DFT results

BaGe$_7$P$_{12}$ (R$\bar{3}$), Te replacing P (Te$_{P}$) (site 1 of 2), substituted fraction x = 1/24 by r2SCAN+rVV10 → substitution energy 1.46 eV